(-111) facet of monoclinic HfO2 hydroxylated to 2.3 terminal and 2.3 bridging OH sites per nm², band of the symmetric Hf-O stretch of O bonded to two Hf and Mo (mixed with the antisymmetric Mo-F stretch of F bonded to Hf and Mo; Hf-O stretch of OH bonded to two Hf; one mode per cell) at the reacting site before the step O-MoF5* + H2O → O-MoF4(OH)* + HF (earlier: MoF6 binds at O-H and loses F as HF), 1.3 nm² cell; GGA-PBEsol (remark: not checked against measurements; other bonds also changed, which the equation doesn't show; less sure, as it couples to atoms that were held; rough, from few k-points); IIR per cell (in-plane, x + y): 58 km/mol
hydroxylated α-cristobalite SiO2(101) (single silanols, 4.9 OH/nm²), band of the Si-O stretch of OH bonded to Si (mixed with the motion of the slab's own bonds; the higher in wavenumber of 2 such; 2 modes per cell) at the reacting site before the step O-HfCl3* + HCOOH → O-HfCl2(O2CH)* + HCl (earlier: HfCl4 binds at O-H and loses Cl as HCl), 1.6 nm² cell; GGA-PBEsol (remark: not checked against measurements; rough, from few k-points); IIR per cell (in-plane, x + y): 170 km/mol
AlN(10-10) (bare), band of the antisymmetric C-H stretch of CH3 bonded to N (mixed with the C-H stretch of CH3 bonded to N; the 2nd highest in wavenumber of 3 such; 7 modes per cell) at the reacting site after the step Hf(NMe2)4 → Hf(NMe2)3* + NMe2*, 0.9 nm² cell; GGA-PBEsol (remark: not checked against measurements; the product may have lower forms); surface-normal component of the infrared intensity per cell: 28 km/mol
amorphous Si3N4 with 4.3 NH2 and 4.3 NH per nm², band of the symmetric N-H stretch of hydrogen-bonded NH2 bonded to Si (one mode per cell) at the reacting site before the step N-H* + Hf(NMe2)4 → N-Hf(NMe2)3* + HNMe2, 1.2 nm² cell; rev-vdW-DF2 (remark: not checked against measurements; one small patch, and a learned potential made the glass); surface-normal component of the infrared intensity per cell: 2.0 km/mol